Calculated properties

triclinic SrAlSi₅O₂N₇ (space group P1) by r2SCAN → shear modulus 74.9 GPa, elastic modulus 193 GPa, Poisson's ratio (μ) 0.29, theoretical density 3.27 g/cc, modulus of hydrostatic compression 144 GPa, universal elastic anisotropy index 1.5
tetragonal YRhSbO (space group P4/nmm) by r2SCAN → computed band gap including spin-orbit coupling 0.00 eV
triclinic TbCoSn₂ (space group P1̄) by r2SCAN → mean Bader charge on terbium atoms 1.55 e, mean Bader charge on cobalt atoms -0.64 e, mean Bader charge on tin atoms -0.45 e
trigonal Ca₂Cu₄GeSi (space group P3̄m1) by r2SCAN → volume per atom 18.1 A^3/atom
triclinic Rb₃RuF₆ (space group P1̄) by r2SCAN → mean Bader basin volume V_Bader of Rb 26.2 Å3, mean Bader basin volume V_Bader of Ru 12.3 Å3, mean Bader basin volume V_Bader of F 16.1 Å3
PbBi2F8 (space group C2/m) by r2SCAN + SOC → spin splitting of the valence band 0.00 meV, valence-band spin-splitting constant 0.00 eV Å, conduction-band spin splitting 0.00 meV, conduction-band spin-splitting coefficient α 0.00 eV Å
monoclinic HgSn₂Bi₂ (space group C2/m) by r2SCAN+rVV10 → Re(ε) at 633 nm -32, optical dielectric constant (imaginary part, 633 nm) 21
monoclinic Tl₂CuAsO₄ (space group P2₁/c) by r2SCAN → shortest As–O distance 1.69 Å, shortest Cu–O distance 1.86 Å, shortest Tl–O distance 2.54 Å